When a free-standing (101) film of 6 cation layers cut from tetragonal (P42/nmc) Hf0.5Zr0.5O2 (indexed on a 3.6 × 3.6 × 5.2 Å cell, Hf and Zr in alternate planes, with 2 H2O taken up on each face, doped with 2 N for O and 1 O vacancy per 45 Å² cell, dopants in the middle layers) is calculated with one-shot HSE06 on r2SCAN+rVV10 orbitals and geometries (remark: not checked against measurements), the E_sol (NH3 in, H2O out) is 2.455 eV per N.
We ran ωB97M-V//ωB97X-D3(BJ) on the gas-phase oxidative addition Ir(hfac)(CO)2 + SiH4 → IrH(SiH3)(hfac)(CO)2 (hfac: hexafluoroacetylacetonate) (remark: this method missed its lab check on activation energies) and found that its activation enthalpy at 298 K relative to the separated reactants on the singlet surface is 49.1 kJ/mol.
When Sr on Hf's site next to Ta on Hf's site in HfO2 (Pca21) (in its lowest form at each charge) is calculated with DD-r2SCAN (remark: not checked against measurements), the transition level ε(−2/−1) measured from the VBM is 5.36 eV, the pressure coefficient of the (-1/-2) transition level relative to the valence band maximum is 18 meV/GPa and the pressure coefficient of E_C − ε(-1/-2) is -7 meV/GPa.
When CdTe:Na (F-43m, N_Na = 4.5×10²⁰ cm⁻³, 3.12% of Cd sites) (host at its undoped r2SCAN+rVV10 lattice constants, with regularly spaced neutral dopants) is calculated with DFT (r2SCAN) (remark: not checked against measurements), the mean linear eigenstrain of the cell is 0.089 %, the linear lattice strain per unit dopant concentration is 1.97 Å^3 and the calculated band gap change due to dopant-induced lattice strain alone is -0.009 eV.
When substitutional defect Sb_S in an unsupported 1T-ZrS2 sheet one monolayer thick is calculated with rev-vdW-DF2 (remark: such values missed their lab check), the transition level ε(+1/+2) measured from the VBM is 0.45 eV, the transition level ε(+1/+2) measured down from the CBM is 0.68 eV, the (+2/+1) charge transition level relative to the vacuum level is -6.14 eV, the transition level ε(0/+1) measured from the VBM is 0.65 eV, the transition level ε(0/+1) measured down from the CBM is 0.49 eV and the (+1/0) charge transition level relative to the vacuum level is -5.95 eV.
We ran ωB97X-D3(BJ) on the gas-phase transition state leading from Ir(CH2CHCH2)(CO)3 and N2H4 to the oxidative-addition product Ir(CH2CHCH2)(NH2)2(CO)3 (along the singlet reaction coordinate) and found that its N···N distance (breaking bond) is 2.03 Å, its Mayer BO (N-N, breaking) is 0.51, its iridium–nitrogen distance in the shorter forming bond is 2.00 Å, its Mayer bond order of the shorter forming Ir-N bond is 0.77, its longer forming Ir-N bond length is 2.43 Å and its Ir–N Mayer BO, longer forming bond is 0.53.
We ran ωB97M-V/SMD//B3LYP-D4 on the intermediate in the aqueous oxidation of the Ge-Si bond of GeH(OH)2-SiH3 (a cluster model of SiGe) by H2O2 with NH3 (3 further explicit waters, etchant at 1 mol/L, its parts already together, multistep oxidation; at this point: with the bond whole) and found that its Ge-Si WBO (bond to leaving group) is 0.88, its IAO atomic charge at the Ge centre is 0.92 e and its IAO charge on the leaving Si is 0.57 e.
We ran PBEsol on rescaled r2SCAN geometries on cleavage along a (100) plane doped with Ru at Ti sites in TiN (Fm-3m) (Ru sheet, 2.79 per nm² or 1 per 4 primitive cells of the plane, charge-balanced cell, separation between atomic planes 2.12 Å apart, outermost atoms Ti and N on either side) (remark: not checked against measurements) and found that its change in the work of rigid separation from the pure host value, per ruthenium atom is -0.73 eV, its critical stress σ_c for rigid cleavage, estimated at the r²SCAN peak-stress opening is 31.9 GPa and its relative shift of the maximum traction from the pure-crystal value, estimated at the opening of maximum traction in r2SCAN is -5.0 %.
We ran r2SCAN+rVV10 on Sc,Mo-codoped polar orthorhombic HfO2 (Pca2₁) with 12.5% Sc and 6.25% Mo on the cation sites (zero external stress, single Hf26Sc4Mo2O64 SQS cell, concerted ferroelectric switching via tetragonal geometry) (remark: the tetragonal structure is distorted) and found that its V/N_cation at the transition state is 33.31 Å^3 and its calculated band gap (at the transition state) is 2.31 eV.
We ran LC-ωPBE-D3(BJ)/SMD//B3LYP-D4 on aqueous Zr–N bond cleavage by H2O2 (O–O bond intact) in the ZrF3-NHZr(OH)3 cluster model of an oxidized zirconium nitride surface (pathway with the entering group first bound to the metal, at 1 M etchant with 3 more explicit waters) (remark: this method missed its lab check; includes the metal's uptake of water; the metal may hold too few waters; forms with a further bridge, which can be much lower, were left out) and found that its relative free energy of the product complex (PC) at 25 °C, with the sum of the isolated reactants set to zero is -241.6 kJ/mol.
We ran PBEsol on r2SCAN geometries on Ta-site Li in amorphous Ta75Si25 (mean across local environments, one per site) (remark: not checked against measurements; a learned potential made the glass; sites were chosen for an easy hop of the host's atom) and found that its binding energy of the solute–V_Ta pair at neighbouring sites (positive = bound) is 0.15 eV, its hopping barrier to a neighbouring vacant Ta site is 0.16 eV and its Q − Q_self for the vacancy hop, with Ta as the self-diffusing atom (barrier difference less binding) is -0.43 eV.
When an O atom (neighbours Ga at 1.88 Å (which has 4 O), Zn at 2.00 Å (4 O), In at 2.14 Å (5 O), In at 2.38 Å (6 O)) in a-In–Ga–Zn–O with cation ratio In:Ga:Zn = 2:1:3 (defect-free, melt-quenched sample 7, broadened by 1 eV, energy scale aligned to the experimental peak of ZnO) is calculated with r2SCAN with half a core hole (remark: not checked against measurements; a learned potential made the glass), the peak photoabsorption cross section in the single-peaked O K-edge spectrum is 1.42 Mb.